First-principles data

compound, space group, system, theory, surface formation energy [J/m2]
Er2Ni2In, Cmmm, "(110) surface, ending in Er over Ni", DFT (r2SCAN), 1.54